| compound | space group | functional | remark | formation energy [eV/atom] |
|---|---|---|---|---|
| Pb2SbI | P3m1 | GGA-PBEsol | - | -0.25 |
| CrIn6O12 | R-3 | GGA-PBE | doubtful: it includes the strain energy of another functional's geometry | -1.40 |